First-principles data

CsMgAgSe2 (space group Cmme) was studied in r²SCAN+D3(BJ), where its enthalpy of formation equals -1.1 eV/atom. Within r²SCAN+SOC, Zn2SeTe (space group Pmmn) is found to have a cell volume per atom of 21 Å³ per atom. Within HSE12, GeGa2O4 (space group Ama2) (+2% biaxial strain in the (010) plane, other dimensions held) is found to have a calculated minimum direct band gap of 5.057 eV. Within SCAN+rVV10, LaYInZn (space group F-43m) is found to have an enthalpy of formation of -0.5 eV/atom. Within r²SCAN, Cd2AlNO2 (space group Cmc21) is found to have an enthalpy of formation of -1.4 eV/atom. Within HSE, RbZnLuBr6 (space group P312) is found to have a calculated minimum direct band gap of 4.632 eV, a hole effective mass mh* harmonically averaged over directions of 1.777 m₀, a G_Hill of 5.63 GPa, an E_Hill of 14.85 GPa, an elastic stiffness constant C11 of 30.50 GPa and an elastic stiffness constant C12 of 14.44 GPa. In3P2As (space group P-3m1) (+1% strain applied along the [0001] axis) was studied in GGA-PBEsol, where its density of states N(E) averaged over approximately EF ± 0.2 eV equals 0.474 states/eV per atom, its polarization-averaged intraband plasma energy equals 6.202 eV, its Drude ħω_p (ab-plane component) equals 6.231 eV, its intraband plasma frequency ωp (E ∥ c) equals 6.143 eV, its orientation-averaged ρλ product equals 10.87 10⁻¹⁶ Ω m² and its basal-plane ρλ equals 10.95 10⁻¹⁶ Ω m². Within HSE, In3GaP2Sb2 (space group C2/m) is found to have a calculated band gap of 0.0 eV.